r2SCAN run on tetragonal IrZrLa in P4/nmm, element: O finished: theoretical E_g after O filling = 0.00 eV